Ruddlesden-Popper Sr4Ti3O10, (001) film at +0.5% biaxial strain, space group Cmc21, the ideal Ruddlesden-Popper cell's axes a ≤ b
functional: GGA-PBEsol
remark: not checked against measurements; functionals disagree on whether it's polar; the cell is polar, so this may be a frozen ferroelectric's response; its symmetry isn't settled
ionic dipole moment per unit volume from formal charges: 4.5 μC/cm2

TiO2:Zn (rutile, 2 Zn_Ti + 2 V_O in 8 f.u.), lowest in energy of the arrangements tried, relaxed to σij = 0, P1 space group, indexed on the ideal rutile cell with a ≤ b
functional: r2SCAN+rVV10
remark: not checked against measurements; the rutile cell is probably only metastable; the cell is polar, so this may be a frozen ferroelectric's response; undoped rutile TiO2 comes out much too soft; includes local shifts around the defects
ionic dipole moment per unit volume from formal charges: 19.2 μC/cm2